First-principles data

We ran HSE06 on r2SCAN geometries on Cr substituting for Si at the C-core vacancy-type Frank partial dislocation in SiC [P63mc] (4H polytype, b = 1/4[0001], line direction ⟨11-20⟩, fault plane (0001), lowest-energy core found, one defect every 12.3 Å along the line) (remark: not checked against measurements) and found that its most stable charge state at the dislocation core with the Fermi level at mid-gap is 0.00 e, its equilibrium charge state q in the bulk for EF = E_VBM + Eg/2 is 0.00 e, its Fermi level above the bulk VBM at which the defect at the core changes between charge states 0 and -1 is 1.70 eV, its bulk defect level (+1/0) above Ev is 0.03 eV, its bulk defect level (0/-1) above Ev is 2.38 eV and its bulk defect level (-1/-2) above Ev is 3.01 eV.

When a tin-for-zirconium substitution (Sn(Zr)) in monoclinic ZrO2 [P21/c] (charge -1, spin 1/2, about C1 symmetry, nucleus: Sn with 6 O at 2.07 to 2.37 Å, part of the defect and with the most spin) is calculated with PBEsol on HSE06 geometries (remark: this charge is never the stable one; the isotropic part lacks core polarization), the a_iso(¹¹⁹Sn) is -21472 MHz and the anisotropic ¹¹⁹Sn hyperfine coupling constant b (A∥ = a + 2b) is -50.2 MHz.

When one NO molecule in amorphous SiO2 with one OH group per six Si atoms (Si36O75H6 model) (at one cell's bottleneck, in a ring of 10 Si and 10 O atoms, centred 2.34 Å from the nearest atom of the undisturbed glass, closest contact N to O 2.51 Å) is calculated with transition-state theory on r2SCAN+rVV10 (remark: not checked against measurements; the glass is a bond-switching model; the search can miss sites where the gas takes an electron or reacts; uncertain by an order of magnitude or more; a real film may be far more permeable), the log_10 of the 25 °C dilute-gas permeability through that cell, expressed in mol s⁻¹ m⁻¹ Pa⁻¹ is -19.0, the log_10 of the 200 °C dilute-gas permeability through that cell, expressed in mol s⁻¹ m⁻¹ Pa⁻¹ is -17.5 and the log_10 of the 400 °C dilute-gas permeability through that cell, expressed in mol s⁻¹ m⁻¹ Pa⁻¹ is -16.7.

When the reaction Al-O + HCl → Al-Cl + H-O of one molecule with one Al-O bond in amorphous Al3O3N (at one 1.76 Å bond picked as typical, with the attacked Al bonded to 2 O and 2 N, and the leaving O to 3 Al at angles of 93° and 137° to the bond, with the molecule beside it, before it reacts) is calculated with r2SCAN+rVV10 (remark: a learned potential made the glass), the distance between the attacked Al and the leaving O is 1.78 Å, the Al–Cl_mol distance at the attacked Al is 2.74 Å, the distance between the Cl of the molecule and the transferred H is 1.29 Å and the distance between the leaving O and the transferred H is 2.15 Å.